DFT results

When LaCo$_2$Zn [R$\bar{3}$m] is calculated with DFT-r2SCAN, the hyperbolic bandwidth is 0.00 eV and the average interband ε₂ between 800 and 2500 nm is 36.
We ran DFT-r2SCAN on Sr3In8Ga3 [Immm] and found that its hyperbolic bandwidth is 0.00 eV and its average interband ε₂ between 800 and 2500 nm is 51.
We ran DFT-r2SCAN on Ag$_2$SnSb [C2/m] and found that its hyperbolic bandwidth is 0.00 eV and its average interband ε₂ between 800 and 2500 nm is 48.
We ran DFT-r2SCAN on LaRuIn$_4$ [Cmcm] and found that its hyperbolic bandwidth is 0.00 eV and its average interband ε₂ between 800 and 2500 nm is 42.
We ran DFT-r2SCAN on MgZn$_3$Ga [P2$_1$/m] and found that its hyperbolic bandwidth is 0.00 eV and its average interband ε₂ between 800 and 2500 nm is 71.
We ran DFT-r2SCAN on Cu$_8$Zn$_2$Si [C2/m] and found that its hyperbolic bandwidth is 0.00 eV and its average interband ε₂ between 800 and 2500 nm is 36.
We ran DFT-r2SCAN on CrRh$_5$Cu$_2$ [I4/mmm] and found that its hyperbolic bandwidth is 0.00 eV and its average interband ε₂ between 800 and 2500 nm is 80.
We ran DFT-r2SCAN on Nb$_5$W$_3$ [P4/mmm] and found that its hyperbolic bandwidth is 0.00 eV and its average interband ε₂ between 800 and 2500 nm is 36.